First-principles data

LiTaTeO₆ (R3) | r2SCAN (remark: without LO-TO splitting) | highest phonon wavenumber at q = 0 (without LO–TO splitting) 914 cm⁻¹
BaLu₆Ge₇O₂₄ (P2₁/m) | r2SCAN (remark: without LO-TO splitting) | highest phonon wavenumber at q = 0 (without LO–TO splitting) 957 cm⁻¹